{"formula": "Bi2 Ga4 O9(010) slab", "sg": "Pbam, #55", "case": "Bi (out of BiGa) termination above 2 O, Ga (out of BiGa), O, O, Ga2O, O, O, BiGa, 2 O, 2 O, BiGa and O", "xc": "r2SCAN meta-GGA", "surface energy [J/m2]": 0.8}